gas-phase reaction Ge(NMe2)(OH)3 → Ge(OH)3 + NMe2 by ωB97M(2)//PBE0-D3(BJ) (remark: not checked against measurements) -> bond dissociation energy at 298 K (as an enthalpy) 327.1 kJ mol⁻¹
CdF2 (111), reaction Cd(CH3COO)* + F* → Cd vacancy + CdF(CH3COO)(g) at a top Cd atom (originally bonded to 7 F), lateral cell area of 1.50 nm² by RPBE//r2SCAN+rVV10 (remark: not checked against measurements) -> desorption energy of the volatile etch product 2.02 eV
gas-phase silylation TS for Co(CH2CHCH2)(CO)3 + Si2H6 → Co(SiH3)(CO)3 + SiH3CH2CHCH2, singlet-state reaction by ωB97X-D3(BJ) -> Co-C distance (breaking bond) 2.22 Å, Mayer bond order of the breaking Co–C bond 0.39, scissile Si–Si bond length 3.31 Å, Mayer bond order of the breaking Si-Si bond 0.05, incipient Co–Si bond distance 2.31 Å, Co–Si Mayer bond order (forming bond) 0.79
gas-phase dissociative electron attachment e⁻ + Sn(NEtMe)4 → Sn(NEtMe)3 + NEtMe⁻ by ωB97M-V//ωB97X-D3(BJ) (remark: not checked against measurements) -> thermodynamic threshold energy at 0 K 1.92 eV